Calculated properties

We ran DFT (r2SCAN) on Ni1 Pt3 Sc4 in No. 47 and found that its plasma frequency ωp is 6.26 eV, its root-mean-square Fermi velocity is 6.61 ×10⁵ m/s, its ρλ is 8.67 ×10⁻¹⁶ Ω m², its ωp,min is 6.08 eV, its maximum plasma energy ħω_p is 6.49 eV and its best-axis ρλ is 8.08 ×10⁻¹⁶ Ω m².

When C15 TaCo₂ is calculated with DFT (r2SCAN), the formation energy per atom is -0.1 eV per atom.

We ran r²SCAN+rVV10 shifted to the HSE06 gap on Cl3 F1 in No. 36 and found that its static refractive index n(0) is 1.88, its ε_inf is 3.55, its n(589 nm) is 1.95, its long-wavelength birefringence is 0.566, its birefringence Δn at 589 nm is 0.643 and its Abbe value is 18.

When Fe3 Rh4 Si1 in No. 139 is calculated with DFT (r2SCAN), the per-atom electron population of the occupied Fe(3d) states is 6.4, the mean energy of the filled iron 3d states measured from the Fermi level is -3.86 eV, the per-atom electron population of the occupied Rh(4d) states is 8.4, the mean energy of the filled rhodium 4d states measured from the Fermi level is -3.32 eV, the per-atom electron population of the occupied Si(3p) states is 2.9 and the mean energy of the filled silicon 3p states measured from the Fermi level is -5.12 eV.

We ran DFT (r2SCAN) on Au1 Hf2 Pt2 in No. 127 and found that its DOS(EF) (with SOC) is 0.50 per eV per atom.

We ran r²SCAN+rVV10 on Se3 Te4 Y8 Zn1 in No. 166 and found that its minimum Y–Zn interatomic distance is 2.80 Å, its minimum Y–Se interatomic distance is 2.86 Å and its minimum Y–Te interatomic distance is 3.08 Å.

When V2I3Br3 in Pm is calculated with r²SCAN+U+rVV10, the me* (DOS) is 4.5 m₀, the 300 K effective density of conduction-band states NC is 2.4e+20 per cm³, the spacing of the two lowest conduction bands in the spin channel of the CBM is 0.00 eV, the hole effective mass mh* is 2.1 m₀, the density-of-states mass md* for holes is 3.0 m₀ and the hole effective density of states (Nv) at 300 K is 1.3e+20 per cm³.

When the 119Sn Mössbauer resonance in La2 Pd3 Sn4 Zn1 in No. 115 is calculated with DFT (r2SCAN), the mean IS (vs. CaSnO₃ or SnO₂) is 1.75 mm/s.

When O1 Pr1 Sb1 Zn1 in No. 129 is calculated with DFT (r2SCAN), the shear elastic modulus is 27.6 GPa, the tensile modulus is 73.1 GPa, the Poisson's ratio σ is 0.32, the density ρ is 6.75 g/cm³, the bulk modulus of elasticity is 66.6 GPa and the universal anisotropy index A^U is 1.8.

When gray As in No. 166 is calculated with r²SCAN+rVV10, the mean Bader effective charge QB of As is 0.00 e.

We ran r²SCAN shifted to the HSE06 gap on Ac1 Ba1 N4 Tc1 in No. 11 and found that its energy at which direct absorption first reaches 1 per micrometre is 2.94 eV, its theoretical E_onset − Eg is 0.16 eV, its energy at which direct absorption first reaches 10 per micrometre is 3.41 eV, its direct-transition absorption coefficient α(589 nm) is 0.00 per μm and its ideal solar conversion efficiency of a 0.5 micron thick PV cell without phonon-assisted absorption is 4.8 %.

We ran r²SCAN+rVV10 shifted to the HSE06 gap on C₁₀H₉N₃ in No. 2 and found that its energy at which direct absorption first reaches 1 per micrometre is 3.53 eV, its theoretical E_onset − Eg is 0.08 eV, its energy at which direct absorption first reaches 10 per micrometre is 3.64 eV, its direct-transition absorption coefficient α(589 nm) is 0.00 per μm and its ideal solar conversion efficiency of a 0.5 micron thick PV cell without phonon-assisted absorption is 1.1 %.